Zr segregated at the Σ7 (21$\bar{3}$0)[0001] symmetric tilt grain boundary in hcp Ru, segregation site: most open Ru, boundary area per solute atom = 0.61 nm²
functional: r²SCAN
remark: this method missed its lab check
segregation energy ΔE$_{seg}$ from a bulk Ru substitutional site (negative if bound): -2.17 eV

Co at the coincidence interface of Ru(0001) with Ti-terminated TiN(111), substituting on the most compressed Ru site, one solute atom per 1.01 nm², matched at 16:13 surface cells, rotated by 13.9°, TiN strained by 0.3% and 0.3%
functional: r²SCAN
remark: not checked against measurements; an idealized interface, with no sites tried inside the TiN
segregation energy ΔE$_{seg}$ from a bulk Ru substitutional site (negative if bound): -0.18 eV